DFT results

In₂Te₅(I) in Cc, No. 9
functional: r²SCAN+D3(BJ)
remark: doubtful
hole effective mass (harmonic mean over directions): 0.388 m0

PSc₂Se in R-3m, No. 166
functional: MACE-MPA-0 (machine-learned potential)
compression modulus: 80 GPa